Computed values

r2SCAN run on In₂Au₂Mg₃Ge₂ (Cm, monoclinic) (remark: doubtful: it includes the strain energy of another functional's geometry) finished: mixing enthalpy with respect to C2/m Mg₃Au₂Ge₄ and C2/m Mg₃Au₂In₄ = -5.377 meV per atom